Crystal  Space group  Theory  Result
C3H16N2O8P2  C2/c, monoclinic  r²SCAN+rVV10  H–O nearest-neighbor distance 1.01 angstrom; H–N nearest-neighbor distance 1.03 angstrom; C–H nearest-neighbor distance 1.09 angstrom; P–O nearest-neighbor distance 1.50 angstrom
Ba2AuIn3  Cm, monoclinic  DFT-r2SCAN  Au–In nearest-neighbor distance 2.91 angstrom; NN In–In separation 3.00 angstrom; Ba–In nearest-neighbor distance 3.45 angstrom; Ba–Au nearest-neighbor distance 3.50 angstrom
RhPdPt4  Fddd, orthorhombic  DFT-r2SCAN  Pd–Pt nearest-neighbor distance 2.76 angstrom; NN Pt–Pt separation 2.76 angstrom; Rh–Pt nearest-neighbor distance 2.76 angstrom
La6HgGe2S14  P3  DFT-r2SCAN  Ge–S nearest-neighbor distance 2.18 angstrom; Hg–S nearest-neighbor distance 2.69 angstrom; La–S nearest-neighbor distance 2.90 angstrom
Li2AgPuBr8  P-1, triclinic  r²SCAN+U  Li–Br nearest-neighbor distance 2.59 angstrom; Ag–Br nearest-neighbor distance 2.62 angstrom; Pu–Br nearest-neighbor distance 2.75 angstrom
Sc3MgZn  Cmcm, orthorhombic  DFT-r2SCAN  Sc–Zn nearest-neighbor distance 2.97 angstrom; Sc–Mg nearest-neighbor distance 2.98 angstrom
Cd2FeGeO4  P1, triclinic  r²SCAN+U  Ge–O nearest-neighbor distance 1.76 angstrom; Fe–O nearest-neighbor distance 2.05 angstrom; Cd–O nearest-neighbor distance 2.29 angstrom
C18H24CuN2O12  P-1, triclinic  r²SCAN+rVV10  H–O nearest-neighbor distance 0.97 angstrom; N–H nearest-neighbor distance 1.07 angstrom; H–C nearest-neighbor distance 1.08 angstrom; C–O nearest-neighbor distance 1.26 angstrom; NN C–C separation 1.35 angstrom; Cu–O nearest-neighbor distance 1.93 angstrom
La3Ru2Cu2Ge4  Immm, orthorhombic  DFT-r2SCAN  Cu–Ge nearest-neighbor distance 2.41 angstrom; Ru–Ge nearest-neighbor distance 2.47 angstrom; La–Ru nearest-neighbor distance 3.17 angstrom; La–Cu nearest-neighbor distance 3.22 angstrom
Hf5NbRh4  P4/mmm, tetragonal  DFT-r2SCAN  Hf–Rh nearest-neighbor distance 2.77 angstrom; Hf–Nb nearest-neighbor distance 2.92 angstrom
NaAg2SnCl8  P2/m  r²SCAN+rVV10  Sn–Cl nearest-neighbor distance 2.42 angstrom; Ag–Cl nearest-neighbor distance 2.50 angstrom; Na–Cl nearest-neighbor distance 2.66 angstrom
potassium sesquioxide (K4(O2)3)  Cc, monoclinic  DFT-r2SCAN  NN O–O separation 1.38 angstrom; K–O nearest-neighbor distance 2.66 angstrom
Pd8GaAs2  Immm, orthorhombic  DFT-r2SCAN  Pd–As nearest-neighbor distance 2.53 angstrom; Pd–Ga nearest-neighbor distance 2.53 angstrom
V3MoGa2C2  P3m1, trigonal  DFT-r2SCAN  V–C nearest-neighbor distance 2.01 angstrom; Mo–C nearest-neighbor distance 2.11 angstrom; V–Ga nearest-neighbor distance 2.69 angstrom
LaSc2Ag2In2  R-3m, rhombohedral  DFT-r2SCAN  Sc–Ag nearest-neighbor distance 2.83 angstrom; Ag–In nearest-neighbor distance 2.85 angstrom; La–In nearest-neighbor distance 3.42 angstrom
NaPtF5  C2/c, monoclinic  DFT-r2SCAN  Pt–F nearest-neighbor distance 1.93 angstrom; Na–F nearest-neighbor distance 2.21 angstrom
CaMgPtGa  C2/m, monoclinic  DFT-r2SCAN  Pt–Ga nearest-neighbor distance 2.58 angstrom; Mg–Pt nearest-neighbor distance 2.76 angstrom; Ca–Pt nearest-neighbor distance 2.96 angstrom
YAg3Sc2Te6  C2/m, monoclinic  r²SCAN+rVV10  Ag–Te nearest-neighbor distance 2.93 angstrom; Sc–Te nearest-neighbor distance 2.94 angstrom; Y–Te nearest-neighbor distance 3.07 angstrom
Sc4MgZnAl2  R-3m  DFT-r2SCAN  Sc–Zn nearest-neighbor distance 2.83 angstrom; Sc–Al nearest-neighbor distance 2.89 angstrom; Sc–Mg nearest-neighbor distance 3.00 angstrom
Ca2LaNi9  R-3m, rhombohedral  DFT-r2SCAN  NN Ni–Ni separation 2.43 angstrom; La–Ni nearest-neighbor distance 2.88 angstrom; Ca–Ni nearest-neighbor distance 2.89 angstrom
GeVTe4  Cmc21, orthorhombic  r²SCAN+rVV10  Ge–V nearest-neighbor distance 2.65 angstrom; NN Te–Te separation 2.67 angstrom; Ge–Te nearest-neighbor distance 2.68 angstrom
CaCoSi3  Cmmm  DFT-r2SCAN  Co–Si nearest-neighbor distance 2.22 angstrom; Ca–Si nearest-neighbor distance 2.98 angstrom
LaNiSi  P21/c, monoclinic  DFT-r2SCAN  Ni–Si nearest-neighbor distance 2.23 angstrom; La–Ni nearest-neighbor distance 2.81 angstrom
Fe6GaGe  P4/mmm, tetragonal  DFT-r2SCAN  NN Fe–Fe separation 2.50 angstrom; Fe–Ge nearest-neighbor distance 2.50 angstrom; Fe–Ga nearest-neighbor distance 2.52 angstrom
Ta3V4Sn  P4/mmm, tetragonal  DFT-r2SCAN  Ta–V nearest-neighbor distance 2.72 angstrom; V–Sn nearest-neighbor distance 2.81 angstrom
PbMo3O6(PO4)2  P21/m, monoclinic  r²SCAN+U  P–O nearest-neighbor distance 1.52 angstrom; Mo–O nearest-neighbor distance 1.68 angstrom; Pb–O nearest-neighbor distance 2.49 angstrom
Cr(SO4)2  C2/m, monoclinic  r²SCAN+U+rVV10  S–O nearest-neighbor distance 1.42 angstrom; Cr–O nearest-neighbor distance 1.91 angstrom
Ga8Al  P-1, triclinic  DFT-r2SCAN  NN Ga–Ga separation 2.69 angstrom; Ga–Al nearest-neighbor distance 2.72 angstrom
Y3PdGa3  C2/m  DFT-r2SCAN  Pd–Ga nearest-neighbor distance 2.53 angstrom; NN Ga–Ga separation 2.58 angstrom; Y–Ga nearest-neighbor distance 3.04 angstrom
TiV3B4  Pmm2, orthorhombic  DFT-r2SCAN  NN B–B separation 1.78 angstrom; V–B nearest-neighbor distance 2.24 angstrom; Ti–B nearest-neighbor distance 2.28 angstrom
Rb2CuCl3F  Amm2, orthorhombic  r²SCAN+U+rVV10  Cu–F nearest-neighbor distance 1.91 angstrom; Cu–Cl nearest-neighbor distance 2.24 angstrom; Rb–F nearest-neighbor distance 2.91 angstrom
Ba6Cu2Zn  Immm, orthorhombic  DFT-r2SCAN  NN Cu–Cu separation 2.41 angstrom; Ba–Cu nearest-neighbor distance 3.35 angstrom; Ba–Zn nearest-neighbor distance 3.53 angstrom